Computed values

Compound; Symmetry; Functional; Remark; Result
NdMn3V4O12; R-3; DFT-HSE06; 4f levels left out; computed energy band gap 1.60 eV
La₂Ru₃Zn; R-3m, no. 166; DFT-r2SCAN; -; "modulus of rigidity (G) 20.3 GPa; tensile modulus 57.7 GPa; ν 0.42; volumetric mass density 9.43 g cm⁻³; K 121 GPa; A_U 1.8"
Ga4GeSb2Te; I-42m; r²SCAN+rVV10; -; "effective mass of holes in the a–b plane 0.28 m₀; hole effective mass along [001] 0.31 m₀"
Ta₂Nb₆W; P-1, no. 2; DFT-r2SCAN; -; "bare conduction-electron plasma energy E_p 6.88 eV; lowest principal unscreened plasma frequency 6.65 eV; first (lowest) plasmon energy 10.36 eV; Q_LSP (−ε′/ε″) at 633 nm 0.09; percentage of solar radiation absorbed by an opaque slab 31 %; visible light transmission (VLT) through a 10 nm film 23 %"